Computed values

With ωB97M-V//ωB97X-D3(BJ), we obtain for gaseous TaClBr2 (name: dibromochlorotantalum) (remark: a ground state's spin is unsure) a tantalum 5d content of the orbital vacated by vertical electron removal of 75 %, a bromine 4p content of the orbital vacated by vertical electron removal of 21 %, a fraction of the vertically ionized orbital outside the occupied free-atom shells of 4 % and a √⟨r²⟩ of the orbital emptied upon vertical ionization of 1.6 Å.

With ωB97M-V//ωB97X-D3(BJ), we obtain for gaseous TaCl2Br2 (name: dibromodichlorotantalum) a tantalum 5d content of the orbital vacated by vertical electron removal of 65 %, a bromine 4p content of the orbital vacated by vertical electron removal of 15 %, a chlorine 3p content of the orbital vacated by vertical electron removal of 13 %, a fraction of the vertically ionized orbital outside the occupied free-atom shells of 6 % and a √⟨r²⟩ of the orbital emptied upon vertical ionization of 1.7 Å.